Calculated properties

SiH₂OH/Mo(321) by optB88-vdW//rev-vdW-DF2 (remark: the same calculation in rev-vdW-DF2 missed its lab check) → reaction energy to form it from the gases H₂O, SiH₄ and H₂ -3.14 eV
Al(CH₃CH(CH₂)CH₃)3F(ads) on Al₃Ti(110) (Al termination) by rev-vdW-DF2 (remark: this method missed its lab check) → formation energy relative to Al(s), CH₄(g), HF(g) and H₂(g) 4.67 eV
O vacancy near the interface of SiO₂ on polar GaN surfaces, 3.6 Å deep in a-SiO₂ on Ga-face GaN (0001), interface 1, 2 Si neighbours, Fermi level at the GaN valence-band maximum, chemical potential from the O₂ molecule by DFT (r2SCAN) (remark: one site in one model; not checked against measurements) → formation energy for a defect charge of 0 6.18 eV
N occupying the oxygen site in a-InGaZnO₄ cooled from the melt at 270 K/ps, O site, original bond lengths Ga–O 1.87 Å, Zn–O 2.03 and 2.05 Å, In–O 2.26 Å, E_F at the CBM, referenced to ½N₂ and ½O₂ by DD-PBE0 (remark: a learned potential made the glass; not checked against measurements, and a related check on crystals missed; one site in one model) → energy of formation for charge state +1 6.03 eV, energy of formation for charge state -1 2.94 eV